crystal  case  theory  remark  result
bare ($\bar{1}$11)-oriented monoclinic HfO$_2$ surface  ordered monolayer of the thiol C18H38S (R-SH → RS* + H*, R = octadecyl, H* on a surface anion)  optB88-vdW on rev-vdW-DF2 geometries  not checked against measurements; a small difference, which magnifies errors; at one density or more, protons moved, so the layer isn't quite the equation's product  energy change per molecule added on taking the packing density from 2.29 to 4.58 per nm² (negative if energy is released) -2.9 eV
clean TiN(100) surface  inhibitor layer of CF3COOH (bound by CF3COOH → C2O2F3* + ½ H2), 1.78 nm² periodic slab model  rev-vdW-DF2//r²SCAN+rVV10  r2SCAN+rVV10 missed its lab check on layers' densities and losses  differential adsorption reaction energy per molecule, 0 → 0.6 molecules/nm² (negative = exothermic) -2.46 eV; differential adsorption reaction energy per molecule, 0.6 → 1.1 molecules/nm² (negative = exothermic) -2.43 eV; differential adsorption reaction energy per molecule, 1.1 → 1.7 molecules/nm² (negative = exothermic) -2.32 eV; differential adsorption reaction energy per molecule, 1.7 → 2.2 molecules/nm² (negative = exothermic) -2.42 eV; differential adsorption reaction energy per molecule, 2.2 → 3.4 molecules/nm² (negative = exothermic) -2.32 eV; differential adsorption reaction energy per molecule, 3.4 → 3.9 molecules/nm² (negative = exothermic) -2.17 eV
bare Ru(0001)  inhibitor layer of benzotriazole (bound by benzotriazole → C6H5N3*), 1.57 nm² cell  optB88-vdW//r²SCAN+rVV10  r2SCAN+rVV10 missed its lab check on layers' densities and losses  differential adsorption reaction energy per molecule, 0 → 0.6 molecules/nm² (negative = exothermic) -3.90 eV; differential adsorption reaction energy per molecule, 0.6 → 1.3 molecules/nm² (negative = exothermic) -3.50 eV; differential adsorption reaction energy per molecule, 1.3 → 1.9 molecules/nm² (negative = exothermic) -3.02 eV; differential adsorption reaction energy per molecule, 1.9 → 2.5 molecules/nm² (negative = exothermic) -2.43 eV
pristine Ta(110)  ordered monolayer of the phosphonic acid C6H7O3P (R-PO(OH)2 → RPO3H* + ½ H2, R = phenyl)  rev-vdW-DF2  not checked against measurements; a small difference, which magnifies errors; at one density or more, a proton has passed between the heads, so the equation gives their average form  energy change per molecule added on taking the packing density from 4.35 to 5.21 per nm² (negative if energy is released) -1.7 eV
amorphous SiO$_2$ with 4.1 OH per 100 Å² of surface  inhibitor layer of phenol (bound by phenol + OH* → C6H5O* + H2O), 1.45 nm² periodic slab model  HSE06-D3(BJ)//r²SCAN+rVV10  r2SCAN+rVV10 missed its lab check on layers' densities and losses; one patch of a glass that a learned potential made; the slab has a lower form; this layer may not form  differential adsorption reaction energy per molecule, 0 → 0.7 molecules/nm² (negative = exothermic) -0.39 eV; differential adsorption reaction energy per molecule, 0.7 → 1.4 molecules/nm² (negative = exothermic) -0.15 eV; differential adsorption reaction energy per molecule, 1.4 → 2.1 molecules/nm² (negative = exothermic) -0.07 eV; differential adsorption reaction energy per molecule, 2.1 → 2.8 molecules/nm² (negative = exothermic) -0.33 eV; differential adsorption reaction energy per molecule, 2.8 → 3.4 molecules/nm² (negative = exothermic) -0.34 eV; differential adsorption reaction energy per molecule, 3.4 → 4.1 molecules/nm² (negative = exothermic) 0.24 eV
bare anatase TiO2(101)  ordered monolayer of the carboxylic acid C5H10O2 (R-COOH → RCOO* + H*, R = butyl, H* on a surface anion)  rev-vdW-DF2  not checked against measurements; a small difference, which magnifies errors; at one density or more, protons moved, so the layer isn't quite the equation's product  energy change per molecule added on taking the packing density from 3.45 to 5.17 per nm² (negative if energy is released) -1.4 eV
bare Mo(110)  inhibitor layer of phenol (bound by phenol → C6H5O* + ½ H2), 1.54 nm² cell  r²SCAN+rVV10  this method missed its lab check on layers' densities and losses; its electronic state is in doubt  differential adsorption reaction energy per molecule, 2.6 → 3.3 molecules/nm² (negative = exothermic) -0.08 eV
amorphous Al$_2$O$_3$ with 7.2 OH per 100 Å² of surface  inhibitor layer of benzenethiol (bound by PhSH + OH* → C6H5S* + H2O), 1.11 nm² periodic slab model  rev-vdW-DF2//r²SCAN+rVV10  r2SCAN+rVV10 missed its lab check on layers' densities and losses; one patch of a glass that a learned potential made; the slab has a lower form  differential adsorption reaction energy per molecule, 0 → 0.9 molecules/nm² (negative = exothermic) -0.18 eV; differential adsorption reaction energy per molecule, 0.9 → 1.8 molecules/nm² (negative = exothermic) -0.05 eV
bare Cu(111) surface  inhibitor layer of methanethiol (bound by MeSH → CH3S* + ½ H2), 1.48 nm² periodic slab model  rev-vdW-DF2//r²SCAN+rVV10  r2SCAN+rVV10 missed its lab check on layers' densities and losses  differential adsorption reaction energy per molecule, 0 → 0.7 molecules/nm² (negative = exothermic) -0.99 eV; differential adsorption reaction energy per molecule, 0.7 → 1.3 molecules/nm² (negative = exothermic) -1.04 eV; differential adsorption reaction energy per molecule, 1.3 → 2 molecules/nm² (negative = exothermic) -1.08 eV; differential adsorption reaction energy per molecule, 2 → 2.7 molecules/nm² (negative = exothermic) -1.00 eV; differential adsorption reaction energy per molecule, 2.7 → 3.4 molecules/nm² (negative = exothermic) -1.04 eV; differential adsorption reaction energy per molecule, 3.4 → 4 molecules/nm² (negative = exothermic) -1.02 eV
pristine W(110)  ordered monolayer of the alcohol C12H26O (R-OH → RO* + ½ H2, R = dodecyl)  BEEF-vdW on rev-vdW-DF2 geometries  not checked against measurements; a small difference, which magnifies errors  energy change per molecule added on taking the packing density from 3.54 to 4.04 per nm² (negative if energy is released) -1.9 eV; energy change per molecule added on taking the packing density from 4.04 to 4.72 per nm² (negative if energy is released) -1.8 eV
amorphous Si3N4 with 4.3 NH2 and 4.3 NH per nm²  inhibitor layer of benzotriazole (bound by benzotriazole + NH2* → C6H4N3* + NH3), 1.16 nm² cell  rev-vdW-DF2//r²SCAN+rVV10  r2SCAN+rVV10 missed its lab check on layers' densities and losses; one patch of a glass that a learned potential made; the slab has a lower form  differential adsorption reaction energy per molecule, 0 → 0.9 molecules/nm² (negative = exothermic) -0.49 eV; differential adsorption reaction energy per molecule, 0.9 → 1.7 molecules/nm² (negative = exothermic) -0.41 eV; differential adsorption reaction energy per molecule, 1.7 → 2.6 molecules/nm² (negative = exothermic) -0.21 eV; differential adsorption reaction energy per molecule, 2.6 → 3.4 molecules/nm² (negative = exothermic) -0.01 eV; differential adsorption reaction energy per molecule, 3.4 → 4.3 molecules/nm² (negative = exothermic) 0.51 eV
bare Pt(111) surface  inhibitor layer of butylphosphonic acid (bound by BuPO3H2 → PC4H10O3* + ½ H2), 1.67 nm² periodic slab model  r²SCAN+rVV10  this method missed its lab check on layers' densities and losses  differential adsorption reaction energy per molecule, 3.6 → 4.2 molecules/nm² (negative = exothermic) -1.85 eV
H–Si(111) (one H on each surface Si)  ordered monolayer of the alkyne C6H10 (Si-H* + R-C≡CH → Si-CH=CHR*, R = butyl)  r²SCAN+rVV10 on rev-vdW-DF2 geometries  not checked against measurements; a small difference, which magnifies errors  energy change per molecule added on taking the packing density from 3.13 to 3.91 per nm² (negative if energy is released) -2.6 eV; energy change per molecule added on taking the packing density from 3.91 to 5.21 per nm² (negative if energy is released) -1.5 eV
pristine Cu$_2$O(111)  ordered monolayer of the carboxylic acid C7H6O2 (R-COOH → RCOO* + H*, R = phenyl, H* on a surface anion)  optB88-vdW on rev-vdW-DF2 geometries  not checked against measurements; a non-stoichiometric surface may be more stable; a small difference, which magnifies errors; at one density or more, not every molecule is bonded to the surface; at one density or more, protons moved, so the layer isn't quite the equation's product; at one density or more, includes a rearrangement of the surface  energy change per molecule added on taking the packing density from 3.23 to 4.84 per nm² (negative if energy is released) -1.5 eV
pristine Co(0001)  ordered monolayer of the sulfonic acid C18H38O3S (R-SO3H → RSO3* + ½ H2, R = octadecyl)  optB88-vdW on rev-vdW-DF2 geometries  not checked against measurements; a small difference, which magnifies errors  energy change per molecule added on taking the packing density from 3.17 to 3.81 per nm² (negative if energy is released) -3.2 eV; energy change per molecule added on taking the packing density from 3.81 to 4.76 per nm² (negative if energy is released) -3.8 eV
amorphous Ta2O5 with 4.7 OH per nm²  inhibitor layer of pyridine (bound by pyridine → pyridine*), 1.27 nm² cell  optB88-vdW//r²SCAN+rVV10  r2SCAN+rVV10 missed its lab check on layers' densities and losses; one more molecule would fit; one patch of a glass that a learned potential made; the slab has a lower form  differential adsorption reaction energy per molecule, 0.8 → 1.6 molecules/nm² (negative = exothermic) -1.35 eV; differential adsorption reaction energy per molecule, 1.6 → 2.4 molecules/nm² (negative = exothermic) -0.92 eV